First-principles data

| formula | case | method | remark | length of the C–H bond [Å] | carbon–carbon bond length [Å] | C(adsorbate)-O(surface) bond distance [Å] | height z (z = 0 at the top heavy atom of the adsorbate-free surface) [Å] |
|---|---|---|---|---|---|---|---|
| Cu2O(111) (clean surface) | C atom (in C2H5; bonded to 2 H and C, and to O of the surface) of reacted AlEt3 (split into C4H10Al (on Cu and O) and C2H5O (with O from the slab, with no bond to the surface)), coverage 0.81 per nm² | r²SCAN+rVV10 | another termination may be more stable; the surface is metastable, as it has a lower form; other products may be lower | 1.10 | 1.51 | 1.44 | 2.2 |